PBEsol+D3 gives B substituting for Si (site 4 of 4) in SiO2 (P1) (1 in 8) a cell spin magnetic moment of 1 μ_B and a maximum site-projected spin moment of 0.277 μ_B.

PET-MAD-S 1.6+D3(BJ) (machine-learned potential) predicts that ordered InSe0.5S0.5 (R3m) has a wavenumber of the lowest-lying optical phonon at the Brillouin zone centre (negative if imaginary) of 39.42 cm⁻¹.